SrO2 (I4/mmm)
functional: DD-r2SCANH with spin-orbit coupling
calculated electronic band gap: 6.44 eV